Calculated properties

We ran r²SCAN on Al4Ge2O8(OH)F3 (Pc) (gap: HSE06, wavelength: 589, thickness: 500) and found that its calculated EP at the smallest direct gap is 0.44 eV.
We ran r²SCAN on Li2Sr2Ni15 (R-3m) and found that its magnetic moment is 0.4 Bohr magnetons per atom.
We ran DD-r2SCANH with spin-orbit coupling on hafnia (Pbcn, #60) and found that its lowest direct band-to-band transition energy minus band gap in DD-r2SCANH is 0.04 eV.
When Ba2MnTiO6 (R-3m) is calculated with HSE, the calculated VBM–CBM gap is 3.1 eV.
When a (101)-oriented surface of TiNb₄C₄ (C2/m, #12) is calculated with r²SCAN (remark: on (101), next to Nb), the r²SCAN barrier height ΔE‡ for dissociating adsorbed NH₃ is 0.54 eV, the ETS for NH₃ dissociation in r2SCAN is -0.414 eV and the dissociative chemisorption energy of NH₃ with fragments on neighbouring sites at the r²SCAN level is -3.26 eV.
When a (103)-oriented surface of Ca₂MnF₆ (I4/mmm, #139) is calculated with r2SCAN+U, the ionization energy is 6.8 eV.
When magnesium boron nitride (P6₃/mmc, #194) is calculated with evGW0 from r2SCAN, the smallest direct gap from eigenvalue self-consistent GW0 is 3.51 eV.
When Tl₄CaCl₆ (R-3c, #167) is calculated with HSE, the calculated VBM–CBM gap is 4.3 eV.